DFT results

| crystal | functional | remark | E_bind (neutral pair from neutral constituents, positive = bound) [eV] |
|---|---|---|---|
| N on S's site beside a vacancy of S across the layer in free-standing monolayer 2H-MoS2 | HSE06 | not checked against measurements | 1.00 |